Computed values

silicon nitride wet-etch step in which water, aided by NH$_3$, cleaves the Si-N bond of the model cluster Si(NH$_2$)$_2$(OH)-NH$_2$ in aqueous solution, 3 additional explicit water molecules, 1 M etchant, direct pathway without adduct formation by DLPNO-CCSD(T)/CBS//B3LYP-D4 plus ωB97M-V/SMD solvation (remark: this method missed its lab check; the change with temperature is unreliable; ωB97M-V's Si-N barriers are far below those from measured etch rates) => log10 of the per-bond transition state theory rate in s⁻¹ at 80 °C in 1 M etchant 1.7
aqueous cleavage of the Ge-Ge bond of GeH3-GeH3 (a cluster model of germanium) by HF2⁻ with NH4⁺, adduct-free direct pathway, 1 M etchant as a preformed complex, 3 added explicit waters by r2SCAN-D4/SMD//B3LYP-D4 (remark: this method missed its lab check; the change with temperature is unreliable; ωB97M-V's barriers for Ge and SiGe are far above those from measured etch rates) => lg(k/s⁻¹) per bond from Eyring theory at 80 °C and c(preassociated etchant) = 1 mol/L -9.6
aqueous cleavage of the Si-Ge bond of SiH-Ge at a corner of a ten-atom cage cut from silicon and capped with H, as on a (111) face, with Si elsewhere (a cluster model of SiGe) by HF2⁻, associative attack at 1 molar etchant, with 3 more water molecules included explicitly by LC-ωPBE-D3(BJ)/SMD//B3LYP-D4 (remark: this method missed its lab check; the change with temperature is unreliable; rough, as its top isn't a saddle; ωB97M-V's barriers for Ge and SiGe are far above those from measured etch rates) => log10 of the per-bond transition state theory rate in s⁻¹ at 80 °C in 1 M etchant -6.1
cleavage of the Ta–O bond by aqueous F⁻ in the TaO(OH)$_2$-OTaO(OH)$_2$ cluster model of Ta$_2$O$_5$, explicit solvation by 4 further H2O, 1 mol dm⁻³ etchant, mechanism in which the metal first coordinates the new ligand by PBE0-D3(BJ)/SMD//B3LYP-D4 (remark: this method missed its lab check; the change with temperature is unreliable; the metal has fewer neighbors than in many solids, so may react far more easily than its film; the metal may hold too few waters; ωB97M-V's barriers on metals are below measured ones; forms with a further bridge, which can be much lower, were left out) => log10 of the per-bond transition state theory rate in s⁻¹ at 80 °C in 1 M etchant 4.9
the aqueous cleavage of the Si-H bond of Si(GeH3)3-H (a cluster model of SiGe) by OH⁻ with N(CH3)4⁺, 3 further explicit waters, etchant at 1 mol/L, its parts already together, associative path by PBE0-D3(BJ)/SMD//B3LYP-D4 (remark: this method missed its lab check; the change with temperature is unreliable) => lg(k/s⁻¹) per bond from Eyring theory at 80 °C and c(preassociated etchant) = 1 mol/L 0.0
aqueous GeF$_3$-OSiH$_3$ + HF reaction (Ge–O cleavage, SiGe oxide cluster model), associative attack at 1 molar etchant, with 3 more water molecules included explicitly by ωB97M-V/C-PCM//B3LYP-D4 (remark: this method missed its lab check; the change with temperature is unreliable) => log10 of the per-bond transition state theory rate in s⁻¹ at 80 °C in 1 M etchant 5.8
aqueous cleavage of the Si-Si bond of SiH(OSiH3)2-SiH3 (a cluster model of silicon's native oxide) by water (helped by NH3), associative attack at 1 molar etchant, with 3 more water molecules included explicitly by PBE0-D3(BJ)/SMD//B3LYP-D4 (remark: this method missed its lab check; the change with temperature is unreliable) => log10 of the per-bond transition state theory rate in s⁻¹ at 80 °C in 1 M etchant 3.7
Al-As bond breaking by HCl(aq) in AlAs modeled as an Al(OH)$_2$(H$_2$O)-AsH$_2$ cluster, adduct-free direct pathway, 1 M etchant as a preformed complex, 3 added explicit waters by r2SCAN-D4/SMD//B3LYP-D4 (remark: this method missed its lab check; the change with temperature is unreliable; the metal has fewer neighbors than in many solids, so may react far more easily than its film; the metal may hold too few waters; ωB97M-V's barriers on metals are below measured ones) => lg(k/s⁻¹) per bond from Eyring theory at 80 °C and c(preassociated etchant) = 1 mol/L 7.1